Simulation summary

Formula & Symmetry & Functional & Remark & Spin polarization near the Fermi level [%] & max. atomic spin moment m_s [μ_B] \\
\hline
CaMnSb₂ & P4/nmm & TASK & not the ground state & -26.53 & 4.416 \\